* amorphous Ga-Zn-O with Ga:Zn = 5:1, Ga atom (bonded to 5 O; 3.13 Å from the defect) at an O vacancy holding one H (charge +1; as H on metal; the missing O was bonded to 3 Ga; nearest metals Ga at 1.9 Å, Ga at 2.0 Å, Ga at 2.3 Å, Ga at 3.4 Å and Ga at 3.4 Å): HSE06 on r2SCAN geometries (remark: such values missed their lab check; a learned potential made the glass; the sign means little, as η is near 1) quadrupole interaction constant C_Q of the ⁷¹Ga nucleus 6.3 MHz
* amorphous Ga-Zn-O with Ga:Zn = 1:2, O atom (bonded to 2 Ga and 1 Zn; 2.84 Å from the defect) at interstitial H (charge -1; as a hydroxyl; nearest metals Zn at 2.5 Å, Zn at 2.6 Å, Ga at 2.7 Å, Zn at 2.7 Å and Ga at 2.7 Å): HSE06 on r2SCAN geometries (remark: such values missed their lab check; a learned potential made the glass; metals trap two of the electrons, and in HSE06 such forms are almost never as stable as charge +1; includes a lasting rearrangement of the glass) ¹⁷O quadrupolar coupling constant C_Q 5.87 MHz
* single Ta adatom at a type-A step edge (square microfacet) of Ir(111): GGA-PBEsol (remark: the same calculation in r2SCAN+rVV10 missed its lab check on metal adatoms) step-foot adsorption energy, E$_{ads}$ = E(slab+atom) − E(slab) − E(atom) -10.466 eV
* a-InGaZnO (In:Ga:Zn = 2:1:1), O atom (bonded to 1 In and 2 Ga at 1.83 to 2.16 Å), defect-free, quenched sample 8: LAK on r2SCAN geometries (remark: such values missed their lab check; a learned potential made the glass) ¹⁷O quadrupolar coupling constant C_Q 4.21 MHz